First-principles data

We ran r2SCAN on HSE06 geometries on a vacancy of Si next to interstitial O in 4H-SiC (P63mc) (4H polytype, charge +1, spin 1/2, on the hexagonal site of Si, about Cs symmetry, nucleus: C with 4 Si at 1.88 to 1.89 Å, 2.89 Å from the atom with the most spin) (remark: a lower, rearranged state exists; in a test radical the isotropic part was over 25% off the all-electron value) and found that its isotropic ¹³C hyperfine coupling a is 17.9 MHz and its axial ¹³C hyperfine coupling b (A∥ = a + 2b) is 4.63 MHz.